{"formula": "third intermediate in the aqueous oxidation of the Ge-Te bond of GeH2(OH)-TeGeH3 (a cluster model of GeTe) by H2O2", "case": "3 further explicit waters, etchant at 1 mol/L, multistep oxidation; at this point: with the bond whole after the oxidant has split", "xc": "B3LYP-D4/C-PCM", "d(Ge–Te) for the bond to the leaving group [Å]": 2.712}